Mo4Sc2Si5 in Ibam
functional: DFT (r2SCAN)
3d-projected local density of states at the Fermi level per eV per scandium atom: 0.39
4d-projected local density of states at the Fermi level per eV per molybdenum atom: 0.87
3p-projected local density of states at the Fermi level per eV per silicon atom: 0.080

Au4Sc4La5 in I4/m
functional: DFT (r2SCAN)
5d-projected local density of states at the Fermi level per eV per lanthanum atom: 0.99
4f-projected local density of states at the Fermi level per eV per lanthanum atom: 0.095
3d-projected local density of states at the Fermi level per eV per scandium atom: 0.89
5d-projected local density of states at the Fermi level per eV per gold atom: 0.049

Y2Rh5Ge2Bi in P4/mbm
functional: DFT (r2SCAN)
4d-projected local density of states at the Fermi level per eV per yttrium atom: 0.49
4d-projected local density of states at the Fermi level per eV per rhodium atom: 0.66
4s-projected local density of states at the Fermi level per eV per germanium atom: 0.058
4p-projected local density of states at the Fermi level per eV per germanium atom: 0.23
6s-projected local density of states at the Fermi level per eV per bismuth atom: 0.14
6p-projected local density of states at the Fermi level per eV per bismuth atom: 0.44

Ga6YLa5 in Cmmm
functional: DFT (r2SCAN)
5d-projected local density of states at the Fermi level per eV per lanthanum atom: 0.49
4f-projected local density of states at the Fermi level per eV per lanthanum atom: 0.070
4d-projected local density of states at the Fermi level per eV per yttrium atom: 0.48
4s-projected local density of states at the Fermi level per eV per gallium atom: 0.031
4p-projected local density of states at the Fermi level per eV per gallium atom: 0.25

Al5Zn3La2 in Ibam
functional: DFT (r2SCAN)
5d-projected local density of states at the Fermi level per eV per lanthanum atom: 0.40
4f-projected local density of states at the Fermi level per eV per lanthanum atom: 0.091
3d-projected local density of states at the Fermi level per eV per zinc atom: 0.008
3p-projected local density of states at the Fermi level per eV per aluminum atom: 0.20

ScPd2Au6 in C2/m
functional: DFT (r2SCAN)
3d-projected local density of states at the Fermi level per eV per scandium atom: 0.48
4d-projected local density of states at the Fermi level per eV per palladium atom: 0.18
5d-projected local density of states at the Fermi level per eV per gold atom: 0.074

Cu4PtNi4 in I4/mmm
functional: DFT (r2SCAN)
3d-projected local density of states at the Fermi level per eV per nickel atom: 1.25
5d-projected local density of states at the Fermi level per eV per platinum atom: 0.48
3d-projected local density of states at the Fermi level per eV per copper atom: 0.18

Pt3Na4 in P6/mmm
functional: DFT (r2SCAN)
5d-projected local density of states at the Fermi level per eV per platinum atom: 0.35

Al13Mo2 in P-1
functional: DFT (r2SCAN)
4d-projected local density of states at the Fermi level per eV per molybdenum atom: 0.51
3p-projected local density of states at the Fermi level per eV per aluminum atom: 0.14

Ga3Zn4CuSr2 in P-4m2
functional: DFT (r2SCAN)
4d-projected local density of states at the Fermi level per eV per strontium atom: 0.61
3d-projected local density of states at the Fermi level per eV per copper atom: 0.094
3d-projected local density of states at the Fermi level per eV per zinc atom: 0.013
4s-projected local density of states at the Fermi level per eV per gallium atom: 0.035
4p-projected local density of states at the Fermi level per eV per gallium atom: 0.54

Zn9Mg2Sc in R-3m
functional: DFT (r2SCAN)
3d-projected local density of states at the Fermi level per eV per scandium atom: 1.30
3d-projected local density of states at the Fermi level per eV per zinc atom: 0.009

Zr3Co8Pt in R3m
functional: DFT (r2SCAN)
4d-projected local density of states at the Fermi level per eV per zirconium atom: 0.66
3d-projected local density of states at the Fermi level per eV per cobalt atom: 0.77
5d-projected local density of states at the Fermi level per eV per platinum atom: 0.29

SnGaPt in F-43m
functional: DFT (r2SCAN)
5d-projected local density of states at the Fermi level per eV per platinum atom: 0.13
4s-projected local density of states at the Fermi level per eV per gallium atom: 0.052
4p-projected local density of states at the Fermi level per eV per gallium atom: 0.27
5s-projected local density of states at the Fermi level per eV per tin atom: 0.043
5p-projected local density of states at the Fermi level per eV per tin atom: 0.32

Al4ZnMg in Pmmm
functional: DFT (r2SCAN)
3d-projected local density of states at the Fermi level per eV per zinc atom: 0.015
3p-projected local density of states at the Fermi level per eV per aluminum atom: 0.32

Cr2ScB6 in Immm
functional: DFT (r2SCAN)
3d-projected local density of states at the Fermi level per eV per scandium atom: 0.31
3d-projected local density of states at the Fermi level per eV per chromium atom: 1.09
2p-projected local density of states at the Fermi level per eV per boron atom: 0.11

pyrite-type PdSe2
functional: DFT (r2SCAN)
4d-projected local density of states at the Fermi level per eV per palladium atom: 0.67
4p-projected local density of states at the Fermi level per eV per selenium atom: 0.50